First-principles data

a mean-field microkinetic model on rev-vdW-DF2 (worse than guessing on published processes) run on thermal ALD of Ru on Ru(0001) using sequential CpRu(CO)2Me, O2 and H2 pulses, doses: 10 Pa for 2 s then 100 Pa for 10 s then 100 Pa for 10 s, with 5 s purges (remark: this model missed its lab check; the model has no sink for the precursor's carbon, so any that stays limits growth; self-limited growth) finished: net growth per cycle (GPC) of Ru at 300 °C = 3.2 atoms/nm², net growth per cycle (GPC) of Ru at 400 °C = 3.1 atoms/nm²